* GaN, As_{i} center, charge +3: r²SCAN interatomic distance r(As–Ga) to the 3rd closest Ga atom 2.54 Å, spring constant for stretching between arsenic and the 3rd closest gallium atom 8.4 eV/Å²